Computed values

| compound | symmetry | case | functional | remark | result | observed |
|---|---|---|---|---|---|---|
| ordered In0.4Ga0.6N | C2, monoclinic | - | vdW-DF | - | mean atomic volume 14.0 A^3/atom | - |
| ordered Sn0.375Si0.625 | P-43m, cubic | - | DFT (LDA) | - | heat of formation 0.14 eV atom⁻¹ | - |
| Hf3ZrO8 | I-42m | - | DFT-PBEsol | - | mean atomic volume 10.9 A^3/atom | - |
| high quartz (silicon dioxide) | - | - | DFT-PBE | - | heat of formation -2.80 eV atom⁻¹ | SiO2 (phase not stated): formation enthalpy -911 kJ/mol (298 K, crystalline) |
| Mg2YNbO6 | Cc | - | MACE-MPA-0 (machine-learned potential) | - | mean atomic volume 13.6 A^3/atom | - |
| Hg4ZnSe5 | R3m | +2% uniaxial strain along [0001], other dimensions held | DFT-PBEsol | - | theoretical bandgap energy 0.00 eV | - |
| Sb2VFeO6 | R3, rhombohedral | - | PET-OMat-S (machine-learned potential) | not the ground state; without LO-TO splitting | highest phonon wavenumber at q = 0 (without LO–TO splitting) 721 cm^-1 | - |
| TaNbS5 | Amm2, orthorhombic | - | DFT-PBEsol | - | heat of formation -0.64 eV atom⁻¹ | - |